| Crystal | Space group | Method | Result |
|---|---|---|---|
| CeHTe | P63/mmc, No. 194 | HSE06 hybrid DFT | calculated lowest direct bandgap 2.58 eV |
| PdPt4S8 | R-3m | r2SCAN meta-GGA | DOS(EF) 0.13 per eV per atom |